## Pb$_{6}$(BAs$_{4}$O$_{16}$)(AsO$_{4}$) (P$\bar{4}$)
DFT-r2SCAN results
ν of the strongest IR band: 771 cm^-1
absolute infrared intensity of the most intense band: 4211 km/mol
sum of infrared (IR) band intensities: 23710 km/mol
max. polar LO freq.: 1009 cm^-1

## RhSbSe (P213)
DFT-r2SCAN results
ν of the strongest IR band: 243 cm^-1
absolute infrared intensity of the most intense band: 331 km/mol
sum of infrared (IR) band intensities: 733 km/mol
max. polar LO freq.: 255 cm^-1